a free-standing (101) film of 7 cation layers cut from monoclinic (P21/c) Hf0.5Zr0.5O2, Hf and Zr in alternate planes, bare; r²SCAN+rVV10 (remark: not checked against measurements); layer-averaged cation Bader charge (cation layer 1 from the surface, mean of top and bottom): 2.56 e; layer-averaged cation Bader charge (cation layer 2 from the surface, mean of top and bottom): 2.66 e; layer-averaged cation Bader charge (cation layer 3 from the surface, mean of top and bottom): 2.66 e; layer-averaged cation Bader charge (cation layer 4 from the surface, mean of top and bottom): 2.66 e
polar o-phase (Pca21) ZrO2 (101) film with 12 layers of metal ions and vacuum on both sides, polar axis c, 1×2 cell, with 1 × (O²⁻ added on the positive face and O²⁻ taken off on the negative face) per 74 Å² cell; r²SCAN+rVV10 (remark: not checked against measurements); average Bader charge on the cations of cation plane 1, counting from the surface with positive polarization charge: 2.58 e; average Bader charge on the cations of cation plane 2, counting from the surface with positive polarization charge: 2.66 e; average Bader charge on the cations of cation plane 3, counting from the surface with positive polarization charge: 2.67 e; average Bader charge on the cations of cation plane 4, counting from the surface with positive polarization charge: 2.68 e; average Bader charge on the cations of cation plane 5, counting from the surface with positive polarization charge: 2.68 e; average Bader charge on the cations of cation plane 6, counting from the surface with positive polarization charge: 2.68 e
polar o-phase (Pca21) HfO2 (111) film with 5 layers of metal ions and vacuum on both sides, polar axis c, with 1 × (O added as a peroxide) on each face per 45 Å² cell; r²SCAN+rVV10 (remark: not checked against measurements); average Bader charge on the cations of cation plane 1, counting from the surface with positive polarization charge: 2.65 e; average Bader charge on the cations of cation plane 2, counting from the surface with positive polarization charge: 2.66 e; average Bader charge on the cations of cation plane 3, counting from the surface with positive polarization charge: 2.67 e; average Bader charge on the cations of cation plane 4, counting from the surface with positive polarization charge: 2.67 e; average Bader charge on the cations of cation plane 5, counting from the surface with positive polarization charge: 2.65 e
free-standing (0001) film of 4 cation layers cut from hexagonal (P-3m1) La2O3, indexed on a 3.9 × 3.9 × 6.1 Å cell, 2×2 cell, with 5 H2O taken up on each face per 53 Å² cell; r²SCAN+rVV10 (remark: not checked against measurements; the film left that phase as it relaxed, and what it became depends on the search; the phase may yet survive in DFT); layer-averaged cation Bader charge (cation layer 1 from the surface, mean of top and bottom): 2.17 e; layer-averaged cation Bader charge (cation layer 2 from the surface, mean of top and bottom): 2.11 e
a free-standing (0001) film of 6 cation layers cut from wurtzite (P63mc) ZnO, 2×2 cell, with 2 × (NH2⁻ added on the positive face and H⁺ added on the negative face) per 36 Å² cell; r²SCAN+rVV10 (remark: not checked against measurements); average Bader charge on the cations of cation plane 1, counting from the surface with positive polarization charge: 1.23 e; average Bader charge on the cations of cation plane 2, counting from the surface with positive polarization charge: 1.27 e; average Bader charge on the cations of cation plane 3, counting from the surface with positive polarization charge: 1.27 e; average Bader charge on the cations of cation plane 4, counting from the surface with positive polarization charge: 1.27 e; average Bader charge on the cations of cation plane 5, counting from the surface with positive polarization charge: 1.27 e; average Bader charge on the cations of cation plane 6, counting from the surface with positive polarization charge: 1.26 e
unsupported w-AlN(0001) film (P6_3mc, 6 cation layers), 2×2 cell, with 4 × (Cl⁻ added on the positive face and H⁺ added on the negative face) per 33 Å² cell; r²SCAN+rVV10 (remark: not checked against measurements); average Bader charge on the cations of cation plane 1, counting from the surface with positive polarization charge: 2.44 e; average Bader charge on the cations of cation plane 2, counting from the surface with positive polarization charge: 2.41 e; average Bader charge on the cations of cation plane 3, counting from the surface with positive polarization charge: 2.41 e; average Bader charge on the cations of cation plane 4, counting from the surface with positive polarization charge: 2.41 e; average Bader charge on the cations of cation plane 5, counting from the surface with positive polarization charge: 2.41 e; average Bader charge on the cations of cation plane 6, counting from the surface with positive polarization charge: 2.41 e
unsupported 4-cation-layer slab model of the rutile (P42/mnm) TiO2 (110) surface, 2×1 cell, with 4 H2O taken up on each face per 38 Å² cell; r²SCAN+rVV10 (remark: not checked against measurements); layer-averaged cation Bader charge (cation layer 1 from the surface, mean of top and bottom): 2.36 e; layer-averaged cation Bader charge (cation layer 2 from the surface, mean of top and bottom): 2.36 e
substrate-free film with 6 layers of cations cut parallel to (100) from a theta-phase Al2O3 crystal (C2/m), indexed on a 11.8 × 2.9 × 5.6 Å cell, 2×1 cell, with 2 × (O replaced by 2 F) on each face per 33 Å² cell; r²SCAN+rVV10 (remark: not checked against measurements); layer-averaged cation Bader charge (cation layer 1 from the surface, mean of top and bottom): 2.52 e; layer-averaged cation Bader charge (cation layer 2 from the surface, mean of top and bottom): 2.50 e; layer-averaged cation Bader charge (cation layer 3 from the surface, mean of top and bottom): 2.50 e
free-standing (001) nanosheet of β-Ga2O3 (C2/m) containing 5 layers of cations, indexed on a 12.2 × 3.0 × 5.8 Å cell, bare; r²SCAN+rVV10 (remark: not checked against measurements); mean Bader charge of the cations in cation layer 1 from the higher-vacuum-level face: 1.90 e; mean Bader charge of the cations in cation layer 2 from the higher-vacuum-level face: 1.96 e; mean Bader charge of the cations in cation layer 3 from the higher-vacuum-level face: 1.95 e; mean Bader charge of the cations in cation layer 4 from the higher-vacuum-level face: 1.93 e; mean Bader charge of the cations in cation layer 5 from the higher-vacuum-level face: 1.92 e
unsupported w-GaN(10-10) film (P6_3mc, 6 cation layers), bare; r²SCAN+rVV10 (remark: not checked against measurements); layer-averaged cation Bader charge (cation layer 1 from the surface, mean of top and bottom): 1.57 e; layer-averaged cation Bader charge (cation layer 2 from the surface, mean of top and bottom): 1.61 e; layer-averaged cation Bader charge (cation layer 3 from the surface, mean of top and bottom): 1.62 e